Computed values

Crystal	Space group	Case	Theory	Remark	Substitution energy E_sub [eV]
rhombohedral Ca4MgIn3	R-3m, rhombohedral	point defect Si_In (14-fold site), substitution level 1/12	rMS-RPBEl	doubtful: it includes the strain energy of another functional's geometry	0.6
LaRhP	I41md	Y substituting for La, 1 in 10	PBEsol	-	0.0
monoclinic ZrTiTe4	P2/m, monoclinic	point defect Bi_Zr, substitution level 1/4	vdW-DF3-opt1	doubtful: it includes the strain energy of another functional's geometry	2.8
CsCl-type CoSi	Pm-3m	Cu substituting for Si, 1 in 16	r2SCAN	doubtful: it includes the strain energy of another functional's geometry	-0.8
tetragonal Ir4InSe8	I-4m2, tetragonal	point defect Pt_Ir, substitution level 1/8	optB88-vdW	doubtful: it includes the strain energy of another functional's geometry	-0.5
RuAl2	I4/mmm	Ge substituting for Al, 1 in 32	rMS-RPBEl	-	0.8
hexagonal titanium monosulphide (TiS)	P-6m2, hexagonal	point defect Al_Ti, substitution level 1/18	SCAN+rVV10	doubtful: it includes the strain energy of another functional's geometry	2.8
trigonal KRhTe2	P-3m1, trigonal	point defect Ir_Rh, substitution level 1/9	optB88-vdW	doubtful: it includes the strain energy of another functional's geometry	0.6
tetragonal YIrAl4Si2	P4/mmm, tetragonal	point defect Ge_Al, substitution level 1/16	LDA	doubtful: it includes the strain energy of another functional's geometry	0.9
monoclinic InGa3AsSb3	Pm, monoclinic	point defect Te_Sb (site 2 of 3), substitution level 1/12	LDA	doubtful: it includes the strain energy of another functional's geometry	-0.1
Ruddlesden-Popper dibarium stannate	I4/mmm, tetragonal	point defect Si_O (next to 1 Sn), substitution level 1/20	r2SCAN+rVV10	doubtful: it includes the strain energy of another functional's geometry	8.3
NaCl-type stannous telluride	-	point defect Cl_Te, substitution level 1/16	PET-MAD-S 1.6 (machine-learned potential)	-	-0.4
tetragonal ScHfP2	I41/amd, tetragonal	point defect Mo_Hf, substitution level 1/8	PET-OMat-S (machine-learned potential)	-	2.7
α-diarsenic tritelluride	C2/m, monoclinic	point defect Fe_Te (site 3 of 3), substitution level 1/18	rVV10	doubtful	2.0
tetragonal dihafnium silicide (Hf2Si)	I4/mcm, tetragonal	point defect Ga_Hf, substitution level 1/16	r2SCAN	-	1.9
CaAl2O4	P21/m	Ti substituting for Al (site 2 of 2), 1 in 16	PBEsol	-	1.4
MgC2	P42/mnm	Ti substituting for Mg, 1 in 16	PBEsol	-	0.2
rhombohedral Ba2LaRuO6	R-3, rhombohedral	point defect Ta_Ba, substitution level 1/6	vdW-DF2	doubtful: it includes the strain energy of another functional's geometry	0.6
tetragonal Ag2CuAsS4	I-4, tetragonal	point defect Pb_Ag (site 1 of 2), substitution level 1/8	PBEsol	-	0.5
rhombohedral ScRh3Si7	R-3c, rhombohedral	point defect Zn_Si (9-fold site), substitution level 1/28	HSE06	-	0.4
monoclinic Cu2Ga2SeTe3	C2, monoclinic	point defect Hg_Ga, substitution level 1/8	PBEsol	-	0.7
triclinic Ge4Sb4S5Te5	P1, triclinic	point defect Se_S (site 4 of 5), substitution level 1/10	HSE06	doubtful: it includes the strain energy of another functional's geometry	-0.2
cubic cadmium(II) telluride	F-43m, cubic	point defect Gd_Cd, substitution level 1/16	HSE06	doubtful: it includes the strain energy of another functional's geometry	-0.6
hexagonal WMoRu3Co3	P-6m2, hexagonal	point defect Ni_Ru, substitution level 1/9	AM05	doubtful: it includes the strain energy of another functional's geometry	-0.3
wurtz-stannite Ag2CdSiS4	-	point defect Hf_Cd, substitution level 1/4	SevenNet-0 (machine-learned potential)	-	-1.6
monoclinic Sc2GaAlN4	P2/m, monoclinic	point defect Cd_Al, substitution level 1/4	PBEsol	-	5.2
Ta2GeO6	Cc	S substituting for O (site 4 of 6), 1 in 24	SevenNet-l3i5 (machine-learned potential)	-	4.5
tetragonal PbTe2	I4/mcm, tetragonal	point defect P_Te, substitution level 1/16	LDA	doubtful: it includes the strain energy of another functional's geometry	0.9
orthorhombic Sr2Zn5Ge3	Cmm2, orthorhombic	point defect Li_Zn (next to 1 Ge and 4 Zn), substitution level 1/15	TM	doubtful: it includes the strain energy of another functional's geometry	0.3
scheelite-type ScVO4	I41/a	In substituting for Sc, 1 in 4	OFR2	doubtful: it includes the strain energy of another functional's geometry	5.2
orthorhombic SnGe5Si2	Pmm2, orthorhombic	point defect In_Sn, substitution level 1/4	MS0	doubtful: it includes the strain energy of another functional's geometry	0.7
D019 Ti3Sn	-	point defect Cd_Sn, substitution level 1/6	r2SCAN+SOC	-	1.3